First-principles data

- monoclinic zirconium oxide, niobium dopant on a zirconium site (Nb_Zr), charge 0, spin 1/2, about C1 symmetry, nucleus: Zr with 7 O at 2.05 to 2.28 Å, 3.43 Å from the atom with the most spin: HSE06 (remark: hardly checked against measurements for such a metal; the isotropic part is numerically unsure by about 3 MHz; the isotropic part lacks core polarization) isotropic ⁹¹Zr HFCC -13.0 MHz
- ordered Hf0.5Zr0.5O2 in Pc, tungsten-fluorine pair (W_Hf–F_O), polar orthorhombic phase, Hf and Zr in alternate (001) planes, charge -1, spin 1, on the O site with 2 Hf and 1 Zr at a mean 2.11 Å, about C1 symmetry, nucleus: Zr with 7 O at 2.07 to 2.34 Å and 1 W at 2.81 Å, 2.81 Å from the atom with the most spin: DD-PBE0 on HSE06 geometries (remark: hardly checked against measurements for such a metal; the isotropic part is numerically unsure by about 3 MHz; the isotropic part lacks core polarization) isotropic ⁹¹Zr HFCC -0.47 MHz
- zircon-type ZrSiO4, vacancy-fluorine pair (V_Zr–F_O), charge 0, spin 1/2, about C1 symmetry, nucleus: Zr with 8 O at 1.98 to 2.41 Å, 2.41 Å from the atom with the most spin: HSE06 (remark: this charge is never the stable one; the isotropic part is numerically unsure by about 3 MHz; the isotropic part lacks core polarization) isotropic ⁹¹Zr HFCC 6.92 MHz